Simulation summary

CoPtGeSi(100) [P2$_1$], 14.4 Å thick film; PET-OMat-S (machine-learned potential); surface energy 0.65 J/m²